Simulation summary

When Ti dopant at the fcc-Cu Σ19[1-10](331) STGB (most stable site, solute coverage of 1 atom per 1.11 nm²) is calculated with r2SCAN, the shortest Ti-Cu distance from the solute is 2.56 angstrom, the q_Bader of the Ti solute is 1.41 e and the Voronoi volume VV of solute Ti is 12.7 Å³.